First-principles data

Calculations on the interface between Pt (001) and Hf-ended SrHfO₃ (101) with r²SCAN+rVV10 (remark: this method failed a lab check: a work of adhesion's change between two substrates) yield a W_sep of 1.84 J/m², an adhesion energy W_ad (capped at twice the metal's surface energy) of 1.84 J/m² and an angle of contact of 105 °.
With r²SCAN+rVV10, we obtain for PdSi (011) deposited on Ba₂SnO₄ (001) a shortest distance across the interface of 1.60 angstrom and an interface dipole Δ of 3.53 eV.
Calculations on Pm-3m NiAl(110) on R-3m BaTiF6(11-20) with r²SCAN+rVV10 with HSE06 band edges (remark: this method failed a lab check: a barrier's change between two metals on one substrate) yield a φ_Bn of 0.594 eV and a φ_Bp of 6.04 eV.
Calculations on W₉Nb (P1̄) with DFT-r2SCAN yield a mass density of 18.05 g/cm³, a decomposition energy (negative if stable) of 0 meV/atom, a cohesive energy per atom of 7.84 eV atom⁻¹ and a density of states at the Fermi level of 0.36 per eV per atom.